{"formula": "tetragonal LiCdPTe4", "sg": "#82", "case": "-0.8% uniaxial strain along [110]", "xc": "GGA-PBEsol", "computed band gap [eV]": 0.46}
{"formula": "Lu6TaO12", "sg": "R-3", "xc": "HSE03", "computed band gap [eV]": 0.00}
{"formula": "NaAlS2", "sg": "R-3m", "xc": "HSE", "computed band gap [eV]": 1.97}
{"formula": "monoclinic In2AlGaTe4", "sg": "#8", "xc": "HSE", "computed band gap [eV]": 0.88}